- Mn₂FePtNi₈ (space group Cm, No. 8): PET-OMat-S (machine-learned potential) formation enthalpy -0.15 eV atom⁻¹
- MnAu₂Ag₆ (space group P-1, No. 2): SevenNet-l3i5 (machine-learned potential) formation enthalpy -0.01 eV atom⁻¹
- CsLaO₂ (space group R-3m, No. 166): r²SCAN (remark: doubtful: it includes the strain energy of another functional's geometry) formation enthalpy -2.85 eV atom⁻¹
- InGaWO₆ (space group P-31c, No. 163): HSE formation enthalpy -1.91 eV atom⁻¹
- Ga2Al2NP3 (space group Cm): TPSS (remark: doubtful: it includes the strain energy of another functional's geometry) formation enthalpy -0.53 eV atom⁻¹
- MgPd₅Al₂ (space group I4/mmm, No. 139): GAM formation enthalpy -0.69 eV atom⁻¹
- CO₂ (space group Pbcn, No. 60): GAM (remark: doubtful: it includes the strain energy of another functional's geometry) formation enthalpy -1.31 eV atom⁻¹
- PbHgSe₂ (space group Pnma, No. 62): SCAN (remark: doubtful: it includes the strain energy of another functional's geometry) formation enthalpy -0.35 eV atom⁻¹
- RuRhCo (space group Pmm2, No. 25): GGA-PBEsol formation enthalpy 0.10 eV atom⁻¹
- InAl5P2Sb4 (space group Cm): r²SCAN formation enthalpy -0.32 eV atom⁻¹
- NaH₃NBr (space group P2₁, No. 4): PBEsol+D3(BJ) (remark: doubtful: it includes the strain energy of another functional's geometry) formation enthalpy -0.86 eV atom⁻¹
- ScPdGa (space group Pnma, No. 62): WC (remark: doubtful: it includes the strain energy of another functional's geometry) formation enthalpy -0.88 eV atom⁻¹
- HfSeTe (space group C2, No. 5): HSE06+D3(BJ) (remark: doubtful: it includes the strain energy of another functional's geometry) formation enthalpy -1.02 eV atom⁻¹
- CuBa₂Fe₂N₃ (space group C2/c, No. 15): r²SCAN formation enthalpy -0.60 eV atom⁻¹
- cubic inverse perovskite Ca₃GeO: GGA-PBEsol formation enthalpy -1.62 eV atom⁻¹
- Ca₄PdS₆ (space group R-3c, No. 167): LDA (remark: doubtful: it includes the strain energy of another functional's geometry) formation enthalpy -1.89 eV atom⁻¹
- TiFe₃Cd₂ (space group P4/mmm, No. 123): r2SCAN-L (remark: doubtful: it includes the strain energy of another functional's geometry) formation enthalpy 0.20 eV atom⁻¹
- Ag₂HgSiS₂Se₂ (space group Fmm2, No. 42): r²SCAN formation enthalpy -0.37 eV atom⁻¹
- HfMo₂O₈ (space group P-3m1, No. 164): rVV10 (remark: doubtful: it relaxed to a cell whose proportions differ from the given one's by over 8%) formation enthalpy -2.54 eV atom⁻¹
- RuCo₂AgCu₄ (space group R-3m, No. 166): SevenNet-0 (machine-learned potential) formation enthalpy 0.31 eV atom⁻¹
- CdPb₄Se₃Te₂ (space group Cm, No. 8): AM05 formation enthalpy -0.48 eV atom⁻¹
- ordered Mg₀.₂₅Cd₀.₇₅Te (space group Pm-3m, No. 221): LDA formation enthalpy -0.39 eV atom⁻¹
- FePd₅Sb (space group P4/mmm, No. 123): HSE (remark: doubtful: it includes the strain energy of another functional's geometry) formation enthalpy -0.49 eV atom⁻¹
- ordered Sr₁.₅Ca₁.₅Zn (space group Pmmm, No. 47): PET-OMat-S (machine-learned potential) formation enthalpy -0.10 eV atom⁻¹
- pyrite-type PbO₂ (space group Pa-3, No. 205): MACE-MPA-0 (machine-learned potential) formation enthalpy -0.95 eV atom⁻¹; vs experiment: PbO2 (P42/mnm): formation enthalpy -66.3 kcal/mol (298 K)
- Sr₂CuWO₆ (space group C2/m, No. 12): GGA-PBEsol formation enthalpy -2.34 eV atom⁻¹
- YRh₄Si₆ (space group I-42m, No. 121): HSE (remark: doubtful: it includes the strain energy of another functional's geometry) formation enthalpy -0.88 eV atom⁻¹
- Zr₃Se₄Te₂ (space group C2/m, No. 12): OFR2 (remark: doubtful: it includes the strain energy of another functional's geometry) formation enthalpy -1.30 eV atom⁻¹
- Pb₅Ge₃O₈ (space group Cm, No. 8): GGA-PBEsol formation enthalpy -1.17 eV atom⁻¹
- Rb2LaYO4 (space group P2/m): SevenNet-l3i5+D3(BJ) (machine-learned potential) formation enthalpy -2.75 eV atom⁻¹
- HfZr5Se6 (space group P-62m): r²SCAN formation enthalpy -1.16 eV atom⁻¹
- VNi₆Ge₆ (space group P6/mmm, No. 191): MACE-MPA-0 (machine-learned potential) formation enthalpy -0.24 eV atom⁻¹